An O atom (bonded to 1 Ga and 3 Zn; 1.96 Å from the defect) at an O vacancy holding one H (charge -1; as H on metal; the missing O was bonded to 1 In, 1 Ga and 2 Zn; nearest metals Ga at 1.5 Å, Zn at 1.9 Å, Zn at 2.6 Å, In at 2.7 Å and Ga at 3.6 Å) in amorphous In-Ga-Zn oxide (In:Ga:Zn = 1:3:2) was studied in r2SCAN (remark: such values missed their lab check; a learned potential made the glass; it may ionize in a larger cell; metals trap two of the electrons, and in HSE06 such forms are almost never as stable as charge +1), where its ¹⁷O C_Q equals 3.23 MHz and its EFG tensor asymmetry equals 0.35.
An O atom (bonded to 2 Ga and 1 Zn; 2.81 Å from the defect) at interstitial H (charge -1; as a hydroxyl; nearest metals Zn at 2.5 Å, Zn at 2.6 Å, Zn at 2.7 Å, Zn at 3.0 Å and Zn at 3.0 Å) in amorphous gallium zinc oxide with an atomic Ga:Zn ratio of 1:5 was studied in LAK on r2SCAN geometries (remark: such values missed their lab check; a learned potential made the glass; it may ionize in a larger cell; metals trap two of the electrons, and in HSE06 such forms are almost never as stable as charge +1), where its ¹⁷O C_Q equals 5.06 MHz.